hexagonal iron monogermanide (P6/mmm, #191) by PBEsol+SOC => D(E) averaged from about 0.2 eV below to about 0.2 eV above EF 0.834 states/eV per atom, maximum spin magnetic moment on a single atom 1.466 μ_B, maximum absolute site-resolved orbital moment m_orb 0.046 μ_B; vs lab value: ordered moment 1.7 μB (hexagonal, for Fe, neutron diffraction)